DFT results

compound  space group  case  functional  remark  result
triclinic strontium pyrovanadate  -  -  r2SCAN+U  -  mass density 4.04 g/cm³; signed distance to the hull of all other phases (positive above) -31 meV atom⁻¹
orthorhombic dimanganese boride  -  (011) facet  r²SCAN  -  E$_{vac}$ − E$_{F}$ 4.08 eV
Ca2(O2)F2  Cmce  -  r²SCAN  -  net magnetization 0.00 μB/atom
sodium hexafluoroiridate(IV) (Na$_{2}$IrF$_{6}$)  P$\bar{3}$1m  -  HSE  -  calculated minimum vertical gap between the valence and conduction bands 2.20 eV
Sc5Te2  Cmcm  -  r²SCAN  -  E$_{form}$ -0.75 eV per atom
HfS$_{3}$Tl$_{2}$  P2$_{1}$/m  (10$\bar{2}$) facet  r²SCAN  -  surface energy 0.13 J/m^2
Ag$_{2}$BaIn$_{5}$  Immm  -  r²SCAN  -  E$_{form}$ -0.31 eV per atom
Cd2Ge2As3P  C2  (101) surface  r²SCAN  -  surface energy 0.62 J/m^2
BaBe$_{2}$P$_{2}$  I4/mmm  -  r²SCAN  -  calculated energy gap 0.47 eV
B$_{6}$Co$_{21}$W$_{2}$  Fm$\bar{3}$m  -  r²SCAN  -  largest local moment 2.12 μ_B; volume magnetization μ$_{0M}$ 1.02 T; magnitude of the spin polarization at the Fermi level 43 %; E(lowest non-FM order) − E(FM) 19 meV per magnetic atom
C$_{2}$GeHf$_{3}$  P6$_{3}$/mmc  -  r²SCAN  -  rigidity modulus 130 GPa; Young's modulus (Y) 316 GPa
ClHoO$_{3}$Ti  C2/m  -  HSE  4f levels left out  calculated minimum vertical gap between the valence and conduction bands 4.96 eV
SrMg5P4  P-3m1  -  r2SCAN+rVV10  -  mass density 2.62 g/cm³; signed distance to the hull of all other phases (positive above) 20 meV atom⁻¹; cohesive energy 3.48 eV per atom
Ca$_{3}$Se$_{4}$Sn  P4/mmm  (001) facet  r2SCAN+rVV10  -  surface energy 0.44 J/m^2
MnPt$_{5}$  Cmmm  -  r²SCAN  -  largest local moment 4.09 μ_B; volume magnetization μ$_{0M}$ 0.67 T; magnitude of the spin polarization at the Fermi level 23 %; E(lowest non-FM order) − E(FM) 5 meV per magnetic atom
RbIO4  I41/a  -  r²SCAN  -  incompressibility 23 GPa